First-principles data

GAM run on orthorhombic BaPbSnO4 (Cmc2_1, no. 36) finished: formation enthalpy = -1.63 eV atom⁻¹
hybrid DFT (HSE06) run on orthorhombic FeCo2B4 (Immm, no. 71) (remark: doubtful) finished: V/N = 7.7 Å^3/atom
rev-vdW-DF2 run on Zr4O4TeS3 (I4mm) finished: V/N = 16.6 Å^3/atom
SevenNet-l3i5 (machine-learned potential) run on triclinic Mg3Y2CuAu (P1, no. 1) finished: V/N = 23.6 Å^3/atom
BEEF-vdW run on hexagonal NaCaLuH6 (P-6, no. 174), (11-20) in-plane biaxial strain of +1.6%, no out-of-plane cell relaxation finished: strain energy = 1.830 meV atom⁻¹, direction-averaged in-plane stress σip (positive for tension) = 1.842 GPa
rev-vdW-DF2 run on monoclinic C6H14Te5 (C2, no. 5), external pressure of 3 GPa finished: theoretical lowest direct band-gap energy E_dir = 2.133 eV
DFT (r2SCAN) run on rhombohedral CuSiPS (R3m, no. 160) finished: crystallographic density Dx = 3.636 g/cm³, average nearest-neighbor distance ⟨dNN⟩ = 2.159 Å, a-axis length = 3.671 Å, lattice parameter c = 18.16 Å, mean P-site bond distance (CN = 4) = 2.291 Å
PBEsol+SOC run on CrV2NbN4 (C2/m) finished: density of states within about 0.2 eV of the Fermi energy = 0.585 states/eV per atom, highest spin moment of any atom = 2.090 μB, maximum absolute local orbital moment = 0.026 μB
DFT (PBEsol) run on Sc6Ru3Ir2 (Immm) finished: V/N = 17.3 Å^3/atom
mBJ run on tetragonal ordered Al0.8Ga0.2Sb (I-4, no. 82) finished: harmonic average of the effective mass of holes over crystal directions = 0.206 mₑ
DFT (r2SCAN) run on NaLaTi2O6 (P4/mmm), +1.6% uniaxial strain along [110], other dimensions held finished: theoretical lowest direct band-gap energy E_dir = 2.559 eV
hybrid DFT (HSE06) run on orthorhombic Cd2ZnSSe2 (Cmc2_1, no. 36), uniaxially strained by -2.4% along [100] finished: maximum distance from Se to its first-shell neighbors = 2.654 Å, mean transverse normal strain = 0.787 %
DFT (LDA) run on monoclinic KVS2O8 (C2/m, no. 12) finished: magnetization M = 0.17 μB per atom
SevenNet-0 (machine-learned potential) run on rhombohedral Sc4RuNi2Zn (R-3m, no. 166) (remark: without LO-TO splitting) finished: highest optical phonon frequency at Γ = 198 cm^-1
DFT (LDA) run on tetragonal Rb3NbO4 (I-42m, no. 121) finished: θD from elastic constants = 181.5 K
PET-OMat-S (machine-learned potential) run on orthorhombic SrMg2Pt (Cmcm, no. 63) finished: V/N = 25.2 Å^3/atom
DFT (r2SCAN) run on monoclinic Ba4Sr3MgGe4 (Pm, no. 6) finished: harmonic average of the effective mass of holes over crystal directions = 1.075 mₑ
hybrid DFT (HSE06) run on UAg2 (Cmcm) finished: theoretical electronic band gap = 0.00 eV
hybrid DFT (HSE06) run on MgCd2Zn3S6 (P3m1), +2% biaxial strain in the (11-20) plane, other dimensions held finished: average nearest-neighbor distance ⟨dNN⟩ = 2.434 Å, d_min(S–first shell) = 2.375 Å, maximum distance from S to its first-shell neighbors = 2.578 Å
r²SCAN+D3(BJ)-ATM run on triclinic C10H12P2O4 (P-1, no. 2) finished: V/N = 10.6 Å^3/atom
HSE06+D3 run on rhombohedral In3GaTe2Se2 (R3m, no. 160), -2.4% equibiaxial strain in (0001) finished: a-axis length = 4.013 Å, lattice parameter c = 53.06 Å, crystallographic density Dx = 5.569 g/cm³, average nearest-neighbor distance ⟨dNN⟩ = 2.679 Å, d_min(Ga–first shell) = 2.543 Å, maximum distance from Ga to its first-shell neighbors = 2.629 Å
DFT (PBEsol) run on tetragonal Sc3CoAg2 (P4/mmm, no. 123) finished: density of states within about 0.2 eV of the Fermi energy = 0.830 states/eV per atom, spin polarization P close to the Fermi level = -0.98 %, highest spin moment of any atom = 0.652 μB, magnetocrystalline anisotropy per atom (positive favours an easy axis over an easy plane) = 0.006 meV atom⁻¹, MAE per unit volume (positive for easy-axis anisotropy) = 0.054 MJ/m³, orbital magnetic moment μL of the most magnetic species = 0.038 μB
MACE-MPA-0 (machine-learned potential) run on tetragonal Ti2Pd4Ni2B (I4/mmm, no. 139) finished: formation enthalpy = -0.41 eV atom⁻¹
DFT (PBEsol) run on trigonal NiGe4 (P3_121, no. 152) (remark: doubtful: the average over energy may be far from the value at the Fermi level itself, and can even change the other way) finished: density of states within about 0.4 eV of the Fermi energy = 0.379 states/eV per atom